Compound	System	Theory	Remark	Stable charge state with the Fermi level at the VBM of monolayer MoS2 [e]	Stable charge state with the Fermi level at the conduction band minimum of monolayer MoS2 [e]
an O dangling bond (backed by two Hf) near the interface of amorphous HfO2 on monolayer MoS2	1.2 Å into the amorphous HfO2 from interface 1	TASK	one site in one model; shallow levels aren't counted	0.00	-1
near-interface O dangling bond bonded to two Al for a-Al2O3 on 1L-MoS2	a-Al2O3 side of interface 1, d = 1.8 Å	HSE06+D3(BJ)	one site in one model; shallow levels aren't counted	0.00	-1